Calculations on VTi₂Si₆ [C222, no. 21] with TASK yield a calculated band gap of 0.00 eV.

With HISS, we obtain for ordered VPtS₀.₅Se₃.₅ [Pm, no. 6] a largest spin moment on one atom of 1.379 μB.

With HSE06, we obtain for the (010) surface of Cs2PbSbH [P21/m] (9.3 Å film) a calculated smallest direct gap of 0.451 eV.

With WC, we obtain for the (0001) facet of ZnCuAs [P3̄m1, no. 164] (7.2 Å thick film) a density of states within about 0.2 eV of the Fermi level of 0.434 states/eV per atom.

With PBEsol, we obtain for the point defect V_O⁰ (site 2 of 2) in RuHfPb₂O₆ [I4/m, no. 87] (30-atom simulation cell, with respect to the elemental phases) a defect formation energy of 4.12 eV.

Calculations on BiAuRb₂ [Cmcm, no. 63] with r2SCAN yield an energy of formation of -0.52 eV per atom.

Calculations on Ir₅Ge₇ [I4mm, no. 107] with PBEsol yield a density of states within about 0.4 eV of the Fermi level of 0.388 states/eV per atom.

With PBEsol, we obtain for the (1 0 0) facet of GaAu₅Ba₂ [I4mm, no. 107] (16.3 Å thick film) (remark: doubtful) a density of states within about 0.2 eV of the Fermi level of 0.378 states/eV per atom.